formula  case  theory  half the switched polarization along c [μC/cm²]
wurtzite GaN alloyed with B at 12.5% of the cation sites  zero stress, single Ga₄₂B₆N₄₈ SQS, homogeneous polarization switching via the nonpolar h-BN-like phase  DFT-PBEsol  140.7